1. B15GeMg4 (P1), far pair: HSE06 (remark: doubtful: it includes the strain energy of another functional's geometry) interaction energy of the pair (negative for attraction) -1.766 eV
2. Al9As2GeIn2Sb10 (P3m1), middle pair: r2SCAN+D3(BJ) (remark: doubtful: the cell, or its vacuum, may be too small for this result) interaction energy of the pair (negative for attraction) 0.017 eV
3. Al10As5Ga2Sb6Si (P3m1), middle pair: PBEsol (remark: doubtful: the reference from which the result counts may be unsound) interaction energy of the pair (negative for attraction) -0.008 eV
4. Ni2Pd2ScY11 (Pm), far pair: HSE06 (remark: doubtful: it includes the strain energy of another functional's geometry) interaction energy of the pair (negative for attraction) -0.098 eV